DFT results

- WGeSi [I4mm], at 6 GPa: DFT (PBEsol) density of states within about 0.2 eV of the Fermi level 0.144 states/eV per atom, mean Fermi velocity 5.188 10⁵ m/s
- rutile VO2: DFT-LDA density of states within about 0.2 eV of the Fermi level 0.600 states/eV per atom, spin polarisation near the Fermi level 56.37 %, largest spin moment on one atom 0.852 μB
- VAl3 [I4/mmm, #139], at the lattice parameters of TiAl3: DFT (PBEsol) density of states within about 0.2 eV of the Fermi level 0.242 states/eV per atom, mean Fermi velocity 2.046 10⁵ m/s
- Ti2PdZn [P4/mmm, #123], +1% equibiaxial strain in (001): DFT (PBEsol) density of states within about 0.2 eV of the Fermi level 1.064 states/eV per atom, mean Fermi velocity 2.708 10⁵ m/s, energy relative to the unstrained cell 0.746 meV/atom, mean in-plane stress, positive in tension 0.835 GPa
- Mo6IrPt [Pm-3, #200], strained +2.25% in shear between [110] and [001]: DFT (PBE) density of states within about 0.2 eV of the Fermi level 1.264 states/eV per atom, energy relative to the unstrained cell 1.276 meV/atom, shear stress 1.170 GPa
- WRuCuAl [Pmmm, #47], under 7.5 GPa pressure: DFT (PBEsol) density of states within about 0.2 eV of the Fermi level 0.463 states/eV per atom, mean Fermi velocity 5.210 10⁵ m/s
- ordered ReS1.5Se0.5 [P3m1, #156]: LAK density of states within about 0.2 eV of the Fermi level 0.755 states/eV per atom
- BaAl2RuO6 [R32, #155]: LAK density of states within about 0.2 eV of the Fermi level 0.090 states/eV per atom